[r²SCAN+rVV10] Pt2SSeTe2 (space group Cm, no. 8): density of states within about 0.4 eV of the Fermi level = 0.291 states/eV per atom
[HSE06] MgHfN2 (space group R-3m, no. 166), at p = 7.5 GPa: calculated smallest direct gap = 3.464 eV
[r²SCAN] Si5GeP8 (space group R-3m, no. 166): formation energy = 0.06 eV per atom
[PBEsol] W3Ag (space group Immm) (remark: without LO-TO splitting): highest zone-center phonon = 220 cm⁻¹
[optPBE-vdW] CaPtLi2 (space group P4/mmm, no. 123): resistivity times mean free path, ρλ (in the basal plane) = 27.81 10⁻¹⁶ Ω m², resistivity times mean free path, ρλ (along c) = 14.01 10⁻¹⁶ Ω m², Poisson's ratio (Hill average) = 0.275, longitudinal speed of sound in a polycrystal = 3.524 km/s, transverse speed of sound in a polycrystal = 1.962 km/s, elastic Debye temperature = 240.9 K
[PET-OMAD-S (machine-learned potential)] LiCuGa2Se4 (space group I-42m, no. 121), uniaxial strain ∥ [100]: +1% (remark: without LO-TO splitting): highest zone-center phonon = 386 cm⁻¹
[PBEsol] Mg2Zn2Se3Te (space group C2): mean distance from the Mg site to its 4 nearest neighbours = 2.622 Å
[PBEsol] Zr3Mg2 (space group R-3m): volume = 21.6 Å³ per atom